DFT results

With r2SCAN+rVV10, we obtain for arsenic pentasulfide (As2S5) (space group Fdd2, No. 43) a shear modulus of 7 GPa and an elastic modulus (E) of 17 GPa.

Calculations on InGeRuO6 (space group P-31c, No. 163) with r2SCAN yield a shear modulus of 86 GPa and an elastic modulus (E) of 225 GPa.

With r2SCAN+U, we obtain for Ni3O4 (nickel oxide) (space group C2/m, No. 12) a shear modulus of 58 GPa and an elastic modulus (E) of 159 GPa.

Calculations on Li2AuF6 (lithium gold fluoride) (space group P4_2/mnm, No. 136) with r2SCAN yield a shear modulus of 18 GPa and an elastic modulus (E) of 47 GPa.

Calculations on Cu2ScGaS4 (space group I-4) with r2SCAN yield a shear modulus of 23 GPa and an elastic modulus (E) of 63 GPa.

Calculations on YSc(BO3)2 (space group C2) with r2SCAN yield a shear modulus of 48 GPa and an elastic modulus (E) of 129 GPa.

With r2SCAN+U, we obtain for Cu3B7O13 (space group F-43c, No. 219) a shear modulus of 91 GPa and an elastic modulus (E) of 230 GPa.

With r2SCAN+U, we obtain for Li2Zn6FeGaO8(CO3)2 (space group Pc) a shear modulus of 34 GPa and an elastic modulus (E) of 94 GPa.

Calculations on intermetallic Hf6MnBi2 (space group P-62m, No. 189) with r2SCAN yield a shear modulus of 56 GPa and an elastic modulus (E) of 143 GPa.

With r2SCAN+D4, we obtain for GeSb4Te4 (space group P-3m1) a shear modulus of 23 GPa and an elastic modulus (E) of 56 GPa.

Calculations on Th2COTe (space group I-4m2, No. 119) with r2SCAN yield a shear modulus of 35 GPa and an elastic modulus (E) of 91 GPa.

With r2SCAN, we obtain for CuCr4VS8 (copper chromium vanadium sulfide) (space group Pmma, No. 51) a shear modulus of 41 GPa and an elastic modulus (E) of 109 GPa.

Calculations on TiNbAs (titanium niobium arsenide) (space group Pnma, No. 62) with r2SCAN yield a shear modulus of 89 GPa and an elastic modulus (E) of 227 GPa.

Calculations on CuMn3Po4 (space group I-42m, No. 121) with r2SCAN yield a shear modulus of 7 GPa and an elastic modulus (E) of 21 GPa.

With r2SCAN, we obtain for intermetallic WIr (space group Pnma, No. 62) a shear modulus of 188 GPa and an elastic modulus (E) of 480 GPa.

Calculations on LaCrO3 (space group Pnma) with r2SCAN+U yield a shear modulus of 99 GPa and an elastic modulus (E) of 252 GPa.